1. Cu diffusion in bulk hcp Ru: DFT (r2SCAN) (remark: this method missed its lab check) activation enthalpy of diffusion, including any defect formation enthalpy 4.74 eV
2. Cu self-diffusion along the Σ13 (510)[001] symmetric tilt grain boundary in fcc Cu: DFT (r2SCAN) (remark: this method missed its lab check) diffusion activation energy along [001], including any defect formation 0.41 eV, diffusion activation energy along [1-50], including any defect formation 1.50 eV
3. grain boundary diffusion of C along the Σ5 (310)[001] symmetric tilt grain boundary in fcc Ag: DFT (r2SCAN) (remark: this method missed its lab check) diffusion activation energy along [001], including any defect formation 0.47 eV, diffusion activation energy along [1-30], including any defect formation 0.79 eV, activation energy difference relative to bulk diffusion, along the easiest direction -0.38 eV, activation enthalpy of s·δ·Dgb relative to volume diffusion, lowest-energy direction -0.93 eV
4. grain boundary diffusion of Ge along the Σ5 (310)[001] symmetric tilt grain boundary in fcc Au: DFT (r2SCAN) (remark: this method missed its lab check) diffusion activation energy along [1-30], including any defect formation 0.64 eV
5. Cu self-diffusion along the coincidence interface of Cu(111) with C-terminated 3C-SiC(-1-1-1), coincidence-site match of 13:9 surface cells, θ = 13.9°, SiC strain -1.4%, -1.4%: DFT (PBEsol) (remark: the same calculation in r2SCAN missed its lab check; an idealized interface) diffusion activation energy along [-101], including any defect formation 1.29 eV, diffusion activation energy along [1-21], including any defect formation 1.29 eV
6. W self-diffusion along the Σ7 (321)[-111] symmetric tilt grain boundary in bcc W: DFT (PBEsol) (remark: the same calculation in r2SCAN missed its lab check) diffusion activation energy along [-111], including any defect formation 2.95 eV, diffusion activation energy along [1-45], including any defect formation 3.91 eV, activation energy difference relative to bulk diffusion, along the easiest direction -2.19 eV
7. host-atom diffusion along the Σ9 (114)[1-10] symmetric tilt CSL boundary in Ir (fcc): DFT (PBEsol) (remark: the same calculation in r2SCAN missed its lab check) diffusion activation energy along [1-10], including any defect formation 2.45 eV, diffusion activation energy along [22-1], including any defect formation 3.32 eV, activation energy difference relative to bulk diffusion, along the easiest direction -2.25 eV
8. Rh self-diffusion in bulk Rh: DFT (PBEsol) (remark: the same calculation in r2SCAN missed its lab check) activation enthalpy of diffusion, including any defect formation enthalpy 4.07 eV
9. Mn migration along the Ti-terminated Cu(111)/TiN(111) coincidence interface, coincidence-site match of 4:3 surface cells, θ = 30°, TiN strain -2.4%, -2.4%: DFT (r2SCAN) (remark: this method missed its lab check; an idealized interface) diffusion activation energy along [-101], including any defect formation 1.45 eV, diffusion activation energy along [1-21], including any defect formation 1.45 eV
10. Mo self-diffusion along the Σ3 (112)[1-10] symmetric tilt grain boundary in bcc Mo: RPBE (remark: the same calculation in r2SCAN missed its lab check) diffusion activation energy along [1-10], including any defect formation 3.67 eV, diffusion activation energy along [11-1], including any defect formation 3.46 eV
11. Ge diffusion along the Σ5 (210)[001] symmetric tilt grain boundary in fcc Al: DFT (r2SCAN) (remark: this method missed its lab check) diffusion activation energy along [001], including any defect formation 0.70 eV, diffusion activation energy along [1-20], including any defect formation 1.00 eV, activation energy difference relative to bulk diffusion, along the easiest direction -0.67 eV, activation enthalpy of s·δ·Dgb relative to volume diffusion, lowest-energy direction -1.08 eV
12. Mo self-diffusion along the coincidence interface of Mo(110) with bcc Ta(110), 9:8 coincidence cell, rotation angle 19.5°, Ta strained by 1.1% and 1.1%: DFT (PBEsol) (remark: the same calculation in r2SCAN missed its lab check; an idealized interface; metastable, as the host can rebuild around the defect; an atom of the conductor has entered the other material) diffusion activation energy along [-111], including any defect formation 4.60 eV, diffusion activation energy along [1-12], including any defect formation 4.60 eV
13. Ru self-diffusion along the coincidence interface of Ru(0001) with N-terminated wurtzite AlN(000-1), matched at 4:3 surface cells, rotated by 30°, AlN strained by 0.5% and 0.5%: DFT (r2SCAN) (remark: this method missed its lab check; an idealized interface) diffusion activation energy along [2-1-10], including any defect formation 2.91 eV, diffusion activation energy along [01-10], including any defect formation 2.91 eV, activation energy difference relative to bulk diffusion, along the easiest direction -2.36 eV
14. grain boundary diffusion of C in bcc Nb along the Σ3(111)[1-10] symmetric tilt boundary: DFT (r2SCAN) (remark: this method missed its lab check; a lower structure of the clean boundary exists) diffusion activation energy along [1-10], including any defect formation 1.34 eV, diffusion activation energy along [11-2], including any defect formation 1.39 eV, activation energy difference relative to bulk diffusion, along the easiest direction -0.05 eV, activation enthalpy of s·δ·Dgb relative to volume diffusion, lowest-energy direction -0.58 eV
15. Mn diffusion along the coincidence interface of Cu(111) with β-Si3N4(0001), coincidence-site match of 9:1 surface cells, θ = 0°, Si3N4 strain -0.3%, -0.3%: DFT (PBEsol) (remark: the same calculation in r2SCAN missed its lab check; an idealized interface) diffusion activation energy along [-101], including any defect formation 1.81 eV, diffusion activation energy along [1-21], including any defect formation 1.81 eV, activation energy difference relative to bulk diffusion, along the easiest direction -0.22 eV, activation enthalpy of s·δ·Dgb relative to volume diffusion, lowest-energy direction -0.50 eV